Calculations on the band of the symmetric C-H stretch of CH3 bonded to N (2 modes per cell) at the reacting site before the step O-Hf(C5H5)(NMe2)(OH)* + H2O → O-Hf(C5H5)(OH)2* + HNMe2 (earlier: HfCp(NMe2)3 binds at O-H and loses NMe2 as HNMe2, then H2O replaces the grafted group's NMe2 with OH, releasing HNMe2) on α-cristobalite SiO2(101) with 4.9 single silanols per nm² (1.6 nm² cell) with r2SCAN+rVV10 (remark: such values missed their lab check in r2SCAN+rVV10) yield an intensity-weighted harmonic frequency ΣI_iω_i/ΣI_i of 2948 cm^-1, a Morse-estimated fundamental ν01 of 2819 cm^-1 and a harmonic freq. (deuterated, H → D) of 2118 cm^-1. Calculations on the band of the symmetric Si-Cl stretch of Cl bonded to Si (the 2nd highest in wavenumber of 3 such; one mode per cell) at the reacting site before the step O-Si(SiCl3)Cl2* + H2O → O-Si(SiCl3)Cl(OH)* + HCl (earlier: Si2Cl6 binds at O-H and loses Cl as HCl; SiCl3 = trichlorosilyl) on amorphous InGaZnO4 with 6.9 OH per nm² (1.2 nm² cell) with rev-vdW-DF2 (remark: such values missed their lab check in r2SCAN+rVV10; one small patch, and a learned potential made the glass) yield an ω_harm of 437 cm^-1. With r2SCAN+rVV10, we obtain for the band of the umbrella of CH3 bonded to Si (3 modes per cell) at the reacting site after the step SiMe3(NMe2) → SiMe3* + NMe2* on Cu(100) with no preadsorbed species (simulation cell of 1.0 nm²) (remark: such values missed their lab check in r2SCAN+rVV10; the product may have lower forms) an intensity-weighted harmonic frequency ΣI_iω_i/ΣI_i of 1250 cm^-1 and a harmonic freq. (deuterated, H → D) of 973 cm^-1. With rev-vdW-DF2, we obtain for the band of the scissor of NH2 bonded to Si (3 modes per cell) at the reacting site before the step N-H* + RuCp2 → N-Ru(C5H5)* + CpH on NH₂/NH-terminated β-Si₃N₄(0001) (6.0 NH₂ nm⁻², 6.0 NH nm⁻²) (simulation cell of 1.5 nm²) (remark: such values missed their lab check in r2SCAN+rVV10) an intensity-weighted harmonic frequency ΣI_iω_i/ΣI_i of 1480 cm^-1. With DFT-PBEsol, we obtain for the band of the C-C stretch of CH3 bonded to C (mixed with the rock of CH3 bonded to C; the higher in wavenumber of 2 such; 2 modes per cell) at the reacting site after the step O-H* + Hf(NEtMe)4 → O-Hf(NEtMe)3* + HNEtMe on dimerized Si(100)-(2×1) slab with one Si–OH and one Si–H bond per dimer (all Si–OH on the same side of the row) (simulation cell of 1.2 nm²) (remark: the product may have lower forms) an intensity-weighted harmonic frequency ΣI_iω_i/ΣI_i of 1048 cm^-1. With DFT-r2SCAN, we obtain for a N-for-O substitution complexed with a Si-for-Y substitution in C-type Y₂O₃ (charge +3, C1 symmetry, local vibrational mode: the 5th highest of 5, shared by the defect's Si and N) (remark: its lab check passed, but had no case like this) a harmonic vibrational wavenumber of 748 cm^-1, a harmonic wavenumber after ¹⁴N → ¹⁵N isotopic substitution at the defect N atom of 732 cm^-1 and a harmonic frequency with the defect's ²⁸Si replaced by ³⁰Si of 744 cm^-1. With DFT-PBEsol, we obtain for the band of the symmetric Mo-F stretch of F bonded to three Mo (3 modes per cell) at the reacting site after the step WF4* → WF3* + F* (earlier: WF6 dissociates at its bond to F, then the fragment gives F to the face) on bare Mo(110) (1.1 nm² cell) (remark: such values missed their lab check in r2SCAN+rVV10; the product may have lower forms) an intensity-weighted harmonic frequency ΣI_iω_i/ΣI_i of 419 cm^-1. Calculations on a C-for-O substitution complexed with a Li-for-Ga substitution in beta-Ga₂O₃ (C2/m) (charge +2, at a 6-fold site of Ga, 3-fold site of O and a 4-fold site of O, C1 symmetry, local vibrational mode: the 2nd highest of 3, mainly a stretch of O-C) with RPBE at r2SCAN's lattice (remark: its lab check passed, but had no case like this; the structure may be metastable in r2SCAN) yield a harmonic vibrational wavenumber of 1237 cm^-1. With DFT-r2SCAN, we obtain for Be on In's site next to Mg on In's site in zinc-blende InP (F-43m) (charge 0, Cs symmetry, local vibrational mode: the 10th highest of 11 found about its light atoms, in a phonon gap) (remark: its lab check passed, but had no case like this; the defect has a further local mode, which wasn't calculated; further local modes may be missing) a harmonic vibrational wavenumber of 199 cm^-1 and an ω_harm (²⁶Mg substituted for ²⁴Mg at the defect Mg) of 197 cm^-1. Calculations on S on O's site next to a vacancy of Zn in wurtzite ZnO (P63mc) (charge 0, Cs symmetry, local vibrational mode: the 2nd highest of 4 found about its light atoms, mostly of atoms other than the defect's S, in a phonon gap) with DFT-r2SCAN (remark: its lab check passed, but had no case like this) yield a harmonic vibrational wavenumber of 368 cm^-1, an ω_harm (³²S → ³⁴S at the defect S atom) of 367 cm^-1 and an ω_harm (¹⁶O→¹⁸O, one O at 1.75 Å from defect S) of 354 cm^-1. With DFT-HSE06, we obtain for a Se vacancy complexed with H at an interstitial site in 2H-WSe₂ (P6₃/mmc) (2H polytype, at the measured lattice, charge 0, Cs symmetry, local vibrational mode: the 3rd highest of 3, a bend or wag of H across its bonds to W and W) a harmonic vibrational wavenumber of 512 cm^-1. Calculations on the band of the bend of CH bonded to two C and two Ru (mixed with the bend of CH bonded to two C and Ru; the highest in wavenumber of 3 such; one mode per cell) at the reacting site after the step RuCp2 → C10H9Ru* + H* (RuCp2 dissociates at a C-H bond of a ring) on Ru(0001) with no preadsorbed species (simulation cell of 1.0 nm²) with DFT-PBEsol (remark: such values missed their lab check in r2SCAN+rVV10; the product may have lower forms) yield an ω_harm of 1196 cm^-1. Calculations on the band of the Hf-O stretch of OH bonded to Hf and In (mixed with the In-O stretch of OH bonded to Hf and In; one mode per cell) at the reacting site after the step O-H* + HfCl4 → O-HfCl3* + HCl on hydroxylated bixbyite In₂O₃(111) slab carrying 3.4 bridge-bonded OH per nm² (simulation cell of 1.8 nm²) with r2SCAN+rVV10 (remark: such values missed their lab check in r2SCAN+rVV10; the product may have lower forms) yield an ω_harm of 426 cm^-1 and a harmonic freq. (deuterated, H → D) of 402 cm^-1. Calculations on N on O's site next to Zr on La's site in hexagonal La2O3 (P-3m1) (charge 0, at a 4-fold site of O, C3v symmetry, local vibrational mode: the 2nd highest of 2, mostly of atoms other than the defect's N) with DFT-r2SCAN (remark: its lab check passed, but had no case like this; may lie within the host's longitudinal optical band) yield a harmonic vibrational wavenumber of 564 cm^-1 and a harmonic wavenumber after ¹⁴N → ¹⁵N isotopic substitution at the defect N atom of 562 cm^-1. With rev-vdW-DF2, we obtain for the band of the skeletal bend at CH bonded to two C and Ir (mixed with the antisymmetric Ir-C stretch of CH bonded to two C and Ir; the 3rd highest in wavenumber of 4 such; one mode per cell) at the reacting site after the step RuCp2 → Ru(C5H5)* + C5H5* on Ir(111) with no preadsorbed species (simulation cell of 1.0 nm²) (remark: such values missed their lab check in r2SCAN+rVV10; the product may have lower forms) an ω_harm of 585 cm^-1. With r2SCAN+rVV10, we obtain for the band of the antisymmetric deformation of CH3 bonded to Si (mixed with the antisymmetric deformation of CH3 bonded to N; 7 modes per cell) at the reacting site after the step SiMe3(NMe2) → SiMe3* + NMe2* on pristine m-ZrO₂(1̄11) surface (simulation cell of 1.3 nm²) (remark: such values missed their lab check in r2SCAN+rVV10; the product may have lower forms) an intensity-weighted harmonic frequency ΣI_iω_i/ΣI_i of 1445 cm^-1 and a harmonic freq. (deuterated, H → D) of 1041 cm^-1. With RPBE at r2SCAN's lattice, we obtain for Mg on Hf's site next to Si on Hf's site in HfZrO4 (Pc) (polar orthorhombic phase, Hf and Zr in alternate (001) planes, charge -2, C1 symmetry, local vibrational mode: the highest of 3, mainly a stretch of O-Si) (remark: its lab check passed, but had no case like this) a harmonic vibrational wavenumber of 989 cm^-1. With HSE06 at r2SCAN's lattice, we obtain for the C self-interstitial complexed with the C self-interstitial in 4H-SiC (4H polytype, charge +1, Cs symmetry, local vibrational mode: the 2nd highest of 4, shared by the defect's C and C) a harmonic vibrational wavenumber of 1343 cm^-1. With r2SCAN+rVV10, we obtain for the band of the skeletal bend at Mo bonded to four F and three O (mixed with the Mo-F stretch of F bonded to Hf and Mo; skeletal bend at Hf bonded to two F and six O; one mode per cell) at the reacting site after the step O-MoF5* + H2O → O-MoF4(OH)* + HF (earlier: MoF6 binds at O-H and loses F as HF) on hydroxylated (1̄11) surface of monoclinic HfO₂ with 2.3 terminal OH/nm² and 2.3 bridging OH/nm² (simulation cell of 1.3 nm²) (remark: such values missed their lab check in r2SCAN+rVV10; other bonds also changed, which the equation doesn't show; the product may have lower forms; less sure, as it couples to atoms that were held) an ω_harm of 358 cm^-1 and a harmonic freq. (deuterated, H → D) of 356 cm^-1. Calculations on the band of the bend of OH bonded to two Al (the 2nd highest in wavenumber of 3 such; one mode per cell) at the reacting site before the step O-H* + HfBr4 → O-HfBr3* + HBr on hydroxyl-terminated α-Al₂O₃(0001) (15.3 μ-OH/nm²) (simulation cell of 1.4 nm²) with rev-vdW-DF2 (remark: such values missed their lab check in r2SCAN+rVV10; less sure, as it couples to atoms that were held) yield an ω_harm of 794 cm^-1. With HSE06 at r2SCAN's lattice, we obtain for Mg on Ga's site next to interstitial F in wurtzite GaN (P63mc) (charge 0, Cs symmetry, local vibrational mode: the 2nd highest of 6, mostly of atoms other than the defect's F and Mg) (remark: may lie within the host's longitudinal optical band) a harmonic vibrational wavenumber of 768 cm^-1. With RPBE at r2SCAN's lattice, we obtain for C on B's site next to interstitial H in BN (F-43m) (charge 0, C3v symmetry, local vibrational mode: the 2nd highest of 2, a bend or wag of H across its bonds to C and N, 2-fold degenerate) a harmonic vibrational wavenumber of 1544 cm^-1. Calculations on the band of the Mo-O stretch of O bonded to Mo and W (mixed with the W-O stretch of O bonded to Mo and W; one mode per cell) at the reacting site after the step MoO2Cl2 → MoOCl2* + O* on bare W(110) (1.1 nm² cell) with rev-vdW-DF2 (remark: such values missed their lab check in r2SCAN+rVV10; the product may have lower forms) yield an ω_harm of 618 cm^-1. With r2SCAN+rVV10, we obtain for the band of the Si-H stretch of SiH3 bonded to Si (the lower in wavenumber of 2 such; one mode per cell) at the reacting site after the step Si2H6(g) → Si2H5* + H* (at the two atoms of one dimer (bare Si and bare Si)) on adsorbate-free Si₀.₅Ge₀.₅(001)-2×1 (simulation cell of 2.5 nm²) (remark: the product may have lower forms) an ω_harm of 2157 cm^-1, a Morse-estimated fundamental ν01 of 2076 cm^-1 and a harmonic freq. (deuterated, H → D) of 1544 cm^-1.